{"compound": "CaSnSiS4", "space_group": "P21", "method": "r2SCAN+rVV10", "D_calc [g/cm^3]": 3.27, "signed distance to the hull of all other phases (positive above) [meV/atom]": 51, "cohesive energy per atom [eV atom⁻¹]": 4.41}